Compound & Space group & System & Theory & Remark & Result \\
\hline
Ti5Te4 & I4/m & - & r2SCAN+rVV10 & - & net moment 0.0 μB per atom \\
ZnTiNb2O8 & C2/c & - & HSE06 hybrid DFT & - & calculated least direct gap 4.60 eV \\
orthorhombic lithium thiogallate & - & - & derived from AMSET without the carriers' screening of phonons (r2SCAN's bands fitted to HSE06's, with spin-orbit coupling), and from the phonons' Boltzmann equation (r2SCAN) & - & peak figure of merit with electrons at 600 K for the lattice scaled from 300 K 0.0269 \\
BaY6Mg2O12 & P-6 & - & HSE06 hybrid DFT & - & calculated band gap 4.8 eV \\
platinum sesquisulfide (Pt2S3) & R-3m & - & optB86b-vdW & - & energy of formation -0.4 eV per atom \\
PbVO3 & P4mm & (111) surface & r2SCAN meta-GGA & may be polar & surface energy 0.8 J/m² \\
Ca2Si5N8 & Cc & (11-2) surface & r2SCAN meta-GGA & may be polar & surface energy 2.1 J/m² \\
VSiO3 & R-3 & temperature: 300 & Boltzmann equation in the hybrid HSE06 & - & mean width of the phonons, as a share of their frequency, at 300 K by the Boltzmann equation in HSE06 0.73 %; share of the lattice thermal conductivity that is tunnelling between modes at 300 K by the Boltzmann equation in HSE06 1.05 % \\
MnV2O5 & Cmcm & temperature: 300 & Boltzmann equation in PET-OMat, on a structure that the potential relaxed and DFT didn't & - & mean width of the phonons, as a share of their frequency, at 300 K by the Boltzmann equation in a learned potential 3.77 %; share of the lattice thermal conductivity that is tunnelling between modes at 300 K by the Boltzmann equation in a learned potential 11.78 %; share of the heat-carrying phonons' scattering that is by four-phonon collisions at 300 K by the Boltzmann equation in a learned potential 20.0 %; free path beyond which half of the heat is carried at 300 K by the Boltzmann equation in a learned potential 8.2 nm \\
ordered Mg0.5Hg0.5Te & I-42d & temperature: 300 & r2SCAN+rVV10 & - & lattice thermal conductivity in its best direction at 300 K by the Boltzmann equation in r2SCAN 0.72 W/(m K); mean lattice thermal conductivity with one isotope of each element at 300 K by the Boltzmann equation in r2SCAN 0.70 W/(m K); share of the heat-carrying phonons' scattering that is by four-phonon collisions at 300 K by the Boltzmann equation in r2SCAN 33.4 %; free path beyond which half of the heat is carried at 300 K by the Boltzmann equation in r2SCAN 27.7 nm; lattice thermal conductivity along a at 300 K by the Boltzmann equation in r2SCAN 0.68 W/(m K); lattice thermal conductivity along b at 300 K by the Boltzmann equation in r2SCAN 0.68 W/(m K) \\
magnesium tantalate (MgTa2O6) & P4_2/mnm & - & r2SCAN meta-GGA & - & density 7.81 g/cm³; energy above competing phases 6 meV/atom; cohesive energy 6.99 eV/atom \\
pyrite-type rhodium dioxide & - & - & Boltzmann equation in r2SCAN & without scattering by electrons or spins; metallic, and in good metals electrons carry most of the heat; the lattice part leaves out scattering by electrons, so may be too high & ratio of the best direction's lattice thermal conductivity to the worst's at 300 K by the Boltzmann equation in r2SCAN 1.00; lattice thermal conductivity in its worst direction at 300 K by the Boltzmann equation in r2SCAN 102.21 W/(m K); mean lattice thermal conductivity in r2SCAN at 300 K 102.2 W/(m K) \\
cadmium orthosilicate (Cd2SiO4) & Pnma & - & HSE06 hybrid DFT & - & calculated band gap 3.4 eV \\
HfIrAl5 (101) surface & P4/mmm & - & r2SCAN meta-GGA & - & surface energy 1.6 J/m² \\
HoCd3Pb (105) surface & Imma & - & r2SCAN meta-GGA & - & work function 3.9 eV \\
Cu2ZnGeTe2S2 & Pmn2_1 & - & strained cells' levels (r2SCAN, without spin-orbit coupling) & - & electrons' deformation potential 3.6 eV \\